First-principles data

We ran GGA-PBEsol on the (100) surface of WTiSi2 in Pmn21 (6.0 Å film) and found that its work function is 4.5 eV.
We ran GGA-PBEsol on a slab model of the (001) surface of RhPtPd4 (thickness ≈ 13 Å, indices referred to the ordered cell, Ag substituted for the outermost Pd) and found that its work function is 4.8 eV.
When La2PtSe(10-10) surface in R-3m (12.0 Å thick film) is calculated with r²SCAN, the work function is 3.2 eV.
When CaLa2Ru(100) surface in C2/m (12.6 Å thick film) is calculated with rev-vdW-DF2, the work function is 2.7 eV.
When a slab model of the (101) surface of Mg5Zr4 (t_film ≈ 8 Å, surface ∥ parent {103}_tet, Zn replacing the outermost Mg) is calculated with GGA-PBEsol, the work function is 3.8 eV.
When Ca4Pd2N(100) surface in I4/mmm (11.7 Å thick film) is calculated with rev-vdW-DF2, the work function is 2.9 eV.
We ran DFT-LDA on Cu7Al3(100) surface in C2/m (6.4 Å thick film) and found that its work function is 4.6 eV.
When CeRu4Sn6(001) surface in I-42m (4.9 Å thick film) is calculated with r²SCAN (remark: doubtful), the work function is 4.6 eV.
When the (001) surface of ScTi3 in Pmmn (5.2 Å film) is calculated with r²SCAN, the work function is 3.3 eV.
When HfTiNbSn(110) surface in P4mm (12.3 Å thick film) is calculated with GGA-PBEsol, the work function is 4.5 eV.
When the (100) surface of RuZn3 in I4/mmm (3.7 Å film) is calculated with r²SCAN, the work function is 3.8 eV.
We ran rMS-RPBEl on Pt7Cu4(010) surface in P-1 (13.8 Å thick film) and found that its work function is 5.0 eV.
When Ag3Al5(010) surface in Cm (7.3 Å thick film) is calculated with DFT-LDA, the work function is 4.3 eV.
When Y2SnC(10-10) surface in P63/mmc (12.4 Å thick film) is calculated with GGA-PBEsol, the work function is 3.3 eV.
When La4CuZn(110) surface in P4/mmm (10.5 Å thick film) is calculated with vdW-DF3-opt1, the work function is 3.1 eV.
When Ca2Pd2Bi(100) surface in C2/c (4.9 Å thick film) is calculated with GGA-PBEsol, the work function is 2.9 eV.
We ran r²SCAN on Ti3CN2(001) surface in Cmcm (8.5 Å thick film) and found that its work function is 3.1 eV.
When a slab model of the (010) surface of Co2Pt2NiAl (thickness ≈ 7 Å, indices referred to the ordered cell, Fe substituted for the outermost Al) is calculated with DFT-LDA, the work function is 5.0 eV.
We ran WC on BaMgCuAs2(100) surface in I-4m2 (6.3 Å thick film) and found that its work function is 2.8 eV.
We ran GGA-PBEsol on AgCu7(100) surface in I4/mmm (5.5 Å thick film) and found that its work function is 4.7 eV.
We ran r²SCAN+rVV10 on a two-dimensional structure of NbCo2Te3 in P21/m (layer count 2) and found that its work function is 4.6 eV.
When Ti2TaCo3(001) surface in Imma (11.8 Å thick film) is calculated with HSE, the work function is 4.5 eV.
When the (11-20) surface of SrCuBi in R3m (4.6 Å film) is calculated with r²SCAN, the work function is 2.5 eV.
When Sc2Pd2Sn(0001) surface in R-3m (4.9 Å thick film) is calculated with r²SCAN, the work function is 3.0 eV.